DFT results

crystal & system & theory & remark & result \\
\hline
near-interface N_O plus F in an a-Al2O3/a-InGaZnO4 stack & d_int = 0.2 Å (in a-InGaZnO4, from interface #1) & HSE06 & one site in one model & total spin magnetisation in charge state +2 2 μB; Hirshfeld spin population of the most spin-polarized atom, N, charge state +2 1.10 μB \\
interstitial H near the interface of SiO2 on Si(001) (model 2) & 7.3 Å into the Si from interface 1, bonded to 2 Si at charge +1, bonded to 1 Si at charge -1 & HSE06 & one site in one model & total spin magnetisation in charge state 0 1 μB; nearest-neighbor distance of the H atom, to Si, charge state 0 1.606 Å; IAO partial charge on H (charge state 0) -0.11 e; Hirshfeld spin population of the most spin-polarized atom, Si, charge state 0 0.22 μB \\
an O vacancy near the interface of amorphous HfO2 on amorphous InGa3Zn2O8 & 4.0 Å into the amorphous InGa3Zn2O8 from interface 2, at a site bonded to 1 Ga + 3 In & HSE06 & one site in one model; the defect moves or rebonds away from this site & total spin magnetisation in charge state +1 1 μB; shortest Ga-In distance across the vacancy in charge state +1 3.44 Å; Hirshfeld spin population of the most spin-polarized atom, In, charge state +1 0.30 μB \\
an N vacancy with added H near the interface of pseudomorphic Al0.25Ga0.75N on GaN(0001) & 1.6 Å into the GaN from interface 1, the Ga face, (0001), of GaN against Al0.25Ga0.75N & HSE06 & one site in one model; its depth differs with its charge & total spin magnetisation in charge state +1 1 μB; nearest-neighbor distance of the H atom, to Ga, charge state +1 1.783 Å; IAO partial charge on H (charge state +1) -0.14 e; Hirshfeld spin population of the most spin-polarized atom, Ga, charge state +1 0.22 μB \\